Simulation summary

Calculations on orthorhombic SnGeSi₂ [Pna2₁, orthorhombic] with hybrid DFT (HSE06) yield a calculated min. direct gap of 0.91 eV. With r2SCAN+rVV10, we obtain for O3-type sodium cobalt oxide a bulk modulus B_0 of 164 GPa. Calculations on hexagonal ScHfTiB₆ [P6̄m2, hexagonal] with r2SCAN+rVV10 yield a shear modulus of 247 GPa and a modulus of elasticity of 551 GPa. With DFT (r2SCAN), we obtain for orthorhombic vanadium dioxide fluoride [Pmna, orthorhombic] a calculated E_g of 1.5 eV. Calculations on GaAl3O6 [R3] with DFT (r2SCAN) yield an E_form of -3.0 eV atom⁻¹. Calculations on 2H-copper(I) aluminate [P6₃/mmc, hexagonal] with hybrid DFT (HSE06) yield an E_form of -2.2 eV atom⁻¹. Calculations on FeSbAs [Pmn21] with DFT (r2SCAN) yield an E_form of 0.0 eV atom⁻¹. Calculations on the (211) facet of tetragonal Sm₅Ir₃ [P4/ncc, tetragonal] with DFT (r2SCAN) (remark: perhaps lowered by a distortion) yield a surface energy σ of 1.1 J/m^2. With G₀W₀@r2SCAN, we obtain for triclinic Na₂ZnGa₃F₁₂ [P1̄, triclinic] (start: r²SCAN) a Fermi-level renormalisation factor Z from single-shot GW on r²SCAN of 0.59, a quasiparticle band narrowing at the Fermi energy (G₀W₀ on top of r²SCAN) of -5 % and an occupied bandwidth from G₀W₀ on top of r²SCAN of 1.73 eV. With DFT (r2SCAN), we obtain for the (110) facet of pyrochlore lutetium dititanate a surface energy σ of 1.3 J/m^2. Calculations on rhombohedral MgGe₄Se₂ [R3̄m, rhombohedral] with r2SCAN+rVV10 yield a bulk modulus B_0 of 66 GPa. With DFT (r2SCAN), we obtain for orthorhombic EuTa₂WS₆ [Amm2, orthorhombic] an E_form of -1.4 eV atom⁻¹.